Formula & Case & Theory & Remark & Electron impact energy at maximum σ$_{ion}$ [eV] \\
\hline
gaseous Al(acac) & name: (acetylacetonato)aluminium & binary-encounter-Bethe (BEB) theory on G0W0 levels//ωB97X-D3(BJ) & not checked against measurements & 72 \\
gaseous F2 & name: fluorine & binary-encounter-Bethe (BEB) theory on G0W0 levels//ωB97X-D3(BJ) & not checked against measurements & 125 \\